First-principles data

bare monoclinic HfO2(-111), ordered monolayer of the phosphonic acid C12H27O3P (R-PO(OH)2 → RPO3H* + H*, R = dodecyl, H* on a surface anion), 2.29 molecules per nm², 1 per cell by r2SCAN+rVV10 on rev-vdW-DF2 geometries (remark: not checked against measurements; protons moved, so the layer isn't quite the equation's product) => reaction energy per molecule relative to the uncoated surface and gas-phase molecules (negative = favorable) -4.83 eV
4H-silicon carbide, substitutional yttrium impurity at the silicon site, 4H polytype, charge 0, spin 1/2, on the quasi-cubic site of Si, about Cs symmetry, nucleus: C with 4 Si at 1.86 to 1.89 Å, 2.91 Å from the atom with the most spin, mean of 2 alike by r2SCAN on HSE06 geometries (remark: in a test radical the isotropic part was over 25% off the all-electron value) => ¹³C Fermi contact term a 4.18 MHz, ¹³C anisotropic hyperfine parameter b (A∥ = a + 2b) 1.94 MHz